Calculated properties

With DFT (r2SCAN), we obtain for Na$_2$PuGeS$_4$ [P2/m] an electron density-of-states effective mass of 19 mₑ, a conduction band effective density of states N<sub>c</sub> at 300 K of 2e+21 per cm³, an E(next same-spin CB) − E(lowest CB) of 0.00 eV, a valence-band hole effective mass of 1.2 mₑ, a valence band DOS mass of 4.2 mₑ and a N<sub>v</sub> at 300 K of 2.2e+20 per cm³.

Calculations on orthorhombic MnAg<sub>2</sub>SiSe<sub>4</sub> [Pmn2<sub>1</sub>] with r2SCAN+rVV10 yield an electron density-of-states effective mass of 0.24 mₑ, a conduction band effective density of states N<sub>c</sub> at 300 K of 2.9e+18 per cm³, an E(next same-spin CB) − E(lowest CB) of 0.45 eV, a valence-band hole effective mass of 1.0 mₑ, a valence band DOS mass of 2.1 mₑ and a N<sub>v</sub> at 300 K of 7.5e+19 per cm³.

Calculations on trigonal Mn<sub>2</sub>CuTl<sub>3</sub>Cl<sub>8</sub> [P-3m1] with r2SCAN+U+rVV10 yield an electron density-of-states effective mass of 3.2 mₑ, a conduction band effective density of states N<sub>c</sub> at 300 K of 1.4e+20 per cm³, an E(next same-spin CB) − E(lowest CB) of 0.03 eV, a valence-band hole effective mass of 8.0 mₑ, a valence band DOS mass of 8.7 mₑ and a N<sub>v</sub> at 300 K of 6.4e+20 per cm³.

Calculations on orthorhombic HgMgS<sub>2</sub> [Pna2<sub>1</sub>] with DFT (r2SCAN) yield an electron density-of-states effective mass of 0.23 mₑ, a conduction band effective density of states N<sub>c</sub> at 300 K of 2.7e+18 per cm³, an energy separation between the two lowest conduction bands of 1.05 eV, a valence-band hole effective mass of 1.7 mₑ, a valence band DOS mass of 2.3 mₑ and a N<sub>v</sub> at 300 K of 8.9e+19 per cm³.

With DFT (r2SCAN), we obtain for Cu5V2O10 [P21/c] an electron density-of-states effective mass of 5.7 mₑ, a conduction band effective density of states N<sub>c</sub> at 300 K of 3.4e+20 per cm³, an E(next same-spin CB) − E(lowest CB) of 0.00 eV, an energy separation to the opposite-spin conduction band minimum of 0.28 eV, a valence-band hole effective mass of 3.8 mₑ and a valence band DOS mass of 2.9 mₑ.

Calculations on hexagonal WCu<sub>6</sub>SiS<sub>8</sub> [P6<sub>3</sub>mc] with DFT (r2SCAN) yield an electron density-of-states effective mass of 12 mₑ, a conduction band effective density of states N<sub>c</sub> at 300 K of 9.9e+20 per cm³, an energy separation between the two lowest conduction bands of 0.00 eV, a valence-band hole effective mass of 1.8 mₑ, a valence band DOS mass of 3.6 mₑ and a N<sub>v</sub> at 300 K of 1.7e+20 per cm³.

With r2SCAN+U, we obtain for monoclinic WYSr<sub>2</sub>O<sub>6</sub> [P2<sub>1</sub>/c] an electron density-of-states effective mass of 1.3 mₑ, a conduction band effective density of states N<sub>c</sub> at 300 K of 3.7e+19 per cm³, an E(next same-spin CB) − E(lowest CB) of 0.00 eV, an energy separation to the opposite-spin conduction band minimum of 0.39 eV, a valence-band hole effective mass of 4.6 mₑ and a valence band DOS mass of 3.7 mₑ.

Calculations on monoclinic Ag<sub>5</sub>YBa<sub>2</sub>S<sub>6</sub> [C2/m] with DFT (r2SCAN) yield an electron density-of-states effective mass of 0.65 mₑ, a conduction band effective density of states N<sub>c</sub> at 300 K of 1.3e+19 per cm³, an energy separation between the two lowest conduction bands of 0.64 eV, a valence-band hole effective mass of 1.1 mₑ, a valence band DOS mass of 1.1 mₑ and a N<sub>v</sub> at 300 K of 3.1e+19 per cm³.